Simulation summary

compound, method, remark, segregation energy from the same defect in bulk RuAl (negative if bound) [eV]
diffusion of the pair of substitutional Cu and a vacancy on Ru sites along the Σ7 (321)[-111] symmetric tilt grain boundary in CsCl-type RuAl, r2SCAN meta-GGA, not checked against measurements, -1.42